Computed values

Compound; Space group; System; Functional; Remark; Lowest principal component of the activation elastic dipole tensor, transition state minus the orientation average of the ground state (positive if the crystal expands) [eV]; Second-largest eigenvalue of the migration dipole tensor P_sad − ⟨P_gs⟩, ground state averaged over its orientations, positive sign for dilation [eV]; Largest eigenvalue of ΔP_ij = P_ij(saddle) − ⟨P_ij(ground state)⟩ averaged over orientations (positive for lattice expansion) [eV]
gallium phosphide; -; interstitial vanadium diffusion, path: the lowest for long-range travel, charge 0; HSE06; not checked against measurements; 1.8; 6.3; 6.3
hafnium silicate; I41/amd; interstitial cobalt (Co_i) diffusion, path: the lowest for long-range travel along one line, charge 0; DD-r2SCAN; "a rival form or path lies close; the supercell may bias an open shell's anisotropy; not checked against measurements"; -3.5; -1.2; 6.4